DFT results

Task: estimate the PET-OMat-S (machine-learned potential) result for Zr2Nb2Fe4As3P (Pm).
Answer: transverse elastic wave velocity in the polycrystal 3.344 km/s and ΘD (elastic) 457.1 K

Q: What does PBEsol give for NbMnCoGa (F-43m)?
A: The a is 5.873 Å, the mass density is 9.066 g/cm3, the mean NN distance is 2.543 Å and the shortest nearest-neighbor distance is 2.543 Å.